| Compound | Space group | Case | Method | Remark | Result |
|---|---|---|---|---|---|
| monoclinic Cd$_{2}$Cu$_{2}$Ba$_{2}$S$_{5}$ | C2/m | under uniaxial strain of -2% in the [001] direction | GGA-PBEsol | doubtful | mean clamped-ion dielectric constant 7.409; n$_{avg}$ (long-wavelength limit, mean over directions) 2.722 |
| RaPdO3 | P63mc | - | GGA-PBEsol | - | mean clamped-ion dielectric constant 5.685; n$_{avg}$ (long-wavelength limit, mean over directions) 2.384 |
| tetragonal Cd$_{2}$ZnBeS$_{4}$ | P$\bar{4}$2m | - | PBEsol+D3(BJ) | - | mean clamped-ion dielectric constant 6.087; n$_{avg}$ (long-wavelength limit, mean over directions) 2.467; n$_{e}$ − n$_{o}$ 0.041 |
| triclinic AlPS$_{2}$TeSe | P1 | superlattice period 2 + 2 | r²SCAN | - | mean clamped-ion dielectric constant 5.944; n$_{avg}$ (long-wavelength limit, mean over directions) 2.438 |
| rhombohedral AuAg$_{3}$Se$_{2}$ | R32 | - | GGA-PBEsol | doubtful | mean clamped-ion dielectric constant 11.19; n$_{avg}$ (long-wavelength limit, mean over directions) 3.345 |
| orthorhombic MoYN$_{3}$ | Ama2 | +1.5% (010) biaxial strain, out-of-plane dimension fixed | GGA-PBEsol | doubtful | mean clamped-ion dielectric constant 8.484; n$_{avg}$ (long-wavelength limit, mean over directions) 2.913 |
| monoclinic ZnLi$_{2}$Br$_{3}$Cl | Cm | - | SG4 | - | mean clamped-ion dielectric constant 2.980; n$_{avg}$ (long-wavelength limit, mean over directions) 1.726 |
| monoclinic Cd$_{2}$MgSe$_{3}$ | Cc | - | GGA-PBEsol | doubtful | mean clamped-ion dielectric constant 6.468; n$_{avg}$ (long-wavelength limit, mean over directions) 2.543 |
| tetragonal SnSrK$_{2}$Te$_{4}$ | I$\bar{4}$2m | - | GGA-PBEsol | doubtful | mean clamped-ion dielectric constant 7.389; n$_{avg}$ (long-wavelength limit, mean over directions) 2.718 |
| CdZn4S3Te2 | Imm2 | - | GGA-PBEsol | doubtful | mean clamped-ion dielectric constant 7.600; n$_{avg}$ (long-wavelength limit, mean over directions) 2.757 |
| SiCN2 | Pmn21 | - | PBEsol+D3(BJ) | - | mean clamped-ion dielectric constant 5.583; n$_{avg}$ (long-wavelength limit, mean over directions) 2.363 |
| monoclinic ordered Sc$_{1.5}$Al$_{1.5}$NO$_{3}$ | C2/m | - | GGA-PBEsol | - | mean clamped-ion dielectric constant 4.727; n$_{avg}$ (long-wavelength limit, mean over directions) 2.174 |
| rhombohedral TaScMg$_{2}$O$_{6}$ | R3 | - | AM05 | - | mean clamped-ion dielectric constant 4.326; n$_{avg}$ (long-wavelength limit, mean over directions) 2.080; n$_{e}$ − n$_{o}$ -0.029 |
| rhombohedral ordered PbZnSe$_{1.5}$Te$_{0.5}$ | R3m | - | GGA-PBEsol | doubtful | mean clamped-ion dielectric constant 9.542; n$_{avg}$ (long-wavelength limit, mean over directions) 3.089 |
| orthorhombic ordered Cs$_{0.5}$Rb$_{0.5}$KZnO$_{2}$ | Amm2 | - | r²SCAN | - | mean clamped-ion dielectric constant 2.828; n$_{avg}$ (long-wavelength limit, mean over directions) 1.682 |
| rhombohedral PtAg$_{2}$F$_{6}$ | R$\bar{3}$ | applied [1$\bar{1}$00]–[0001] shear of +1.5% | SG4 | - | mean clamped-ion dielectric constant 3.313; n$_{avg}$ (long-wavelength limit, mean over directions) 1.820 |
| cubic SnSrBr$_{6}$ | Fm$\bar{3}$m | - | LDA | doubtful | mean clamped-ion dielectric constant 3.444; n$_{avg}$ (long-wavelength limit, mean over directions) 1.856 |
| monoclinic ScGaInAsS$_{3}$ | Cm | - | r²SCAN | doubtful | mean clamped-ion dielectric constant 6.183; n$_{avg}$ (long-wavelength limit, mean over directions) 2.487 |
| In2Al3PAs4 | I-4m2 | at 4 GPa | GGA-PBEsol | doubtful | mean clamped-ion dielectric constant 10.45; n$_{avg}$ (long-wavelength limit, mean over directions) 3.232 |
| tetragonal ZnAgAsSe$_{4}$ | I$\bar{4}$ | - | r²SCAN | doubtful | mean clamped-ion dielectric constant 9.318; n$_{avg}$ (long-wavelength limit, mean over directions) 3.053 |
| monoclinic Sc$_{4}$S$_{3}$O$_{5}$ | Cm | - | r²SCAN | - | mean clamped-ion dielectric constant 4.878; n$_{avg}$ (long-wavelength limit, mean over directions) 2.209 |
| monoclinic Na$_{2}$KPOS$_{3}$ | Cm | under an applied pressure of 1.5 GPa | SOGGA | - | mean clamped-ion dielectric constant 3.588; n$_{avg}$ (long-wavelength limit, mean over directions) 1.894 |
| tetragonal ordered Mg$_{0.5}$Zn$_{0.5}$BeSe$_{2}$ | I$\bar{4}$ | - | SG4 | - | mean clamped-ion dielectric constant 6.189; n$_{avg}$ (long-wavelength limit, mean over directions) 2.488; n$_{e}$ − n$_{o}$ -0.036 |
| monoclinic AuKRbAs | P2$_{1}$/m | -2.25% (010) biaxial strain | SG4 | doubtful | mean clamped-ion dielectric constant 7.093; n$_{avg}$ (long-wavelength limit, mean over directions) 2.663 |
| trigonal Nb$_{2}$TiBaO$_{8}$ | P$\bar{3}$m1 | under uniaxial strain of +3% in the [11$\bar{2}$0] direction | r2SCAN+D3(BJ) | - | mean clamped-ion dielectric constant 3.875; n$_{avg}$ (long-wavelength limit, mean over directions) 1.969 |
| Ag2Al2Se3S | C2 | - | GGA-PBEsol | doubtful | mean clamped-ion dielectric constant 7.061; n$_{avg}$ (long-wavelength limit, mean over directions) 2.657 |
| TlScF6 | R-3 | - | r²SCAN | - | mean clamped-ion dielectric constant 2.445; n$_{avg}$ (long-wavelength limit, mean over directions) 1.564; n$_{e}$ − n$_{o}$ 0.030 |
| cubic CdSrRb$_{2}$Cl$_{6}$ | Fm$\bar{3}$m | same cell size and shape as Cs$_{2}$SrCdCl$_{6}$ | AK13 | - | mean clamped-ion dielectric constant 2.283; n$_{avg}$ (long-wavelength limit, mean over directions) 1.511; n$_{e}$ − n$_{o}$ 0.000 |
| Cs1 I4 In2 Tl1 | P2/m | uniaxial strain ∥ [010]: +0.5% | GGA-PBEsol | - | mean clamped-ion dielectric constant 5.604; n$_{avg}$ (long-wavelength limit, mean over directions) 2.367 |
| triclinic AsSe$_{5}$F | P1 | - | r2SCAN+D3(BJ) | doubtful | mean clamped-ion dielectric constant 7.122; n$_{avg}$ (long-wavelength limit, mean over directions) 2.669 |
| monoclinic In$_{4}$Y$_{3}$LaO$_{12}$ | Pm | - | r²SCAN | - | mean clamped-ion dielectric constant 4.293; n$_{avg}$ (long-wavelength limit, mean over directions) 2.072 |
| cubic Sc$_{2}$SrO$_{4}$ | Fd$\bar{3}$m | - | GGA-PBEsol | - | mean clamped-ion dielectric constant 4.175; n$_{avg}$ (long-wavelength limit, mean over directions) 2.043; n$_{e}$ − n$_{o}$ 0.000 |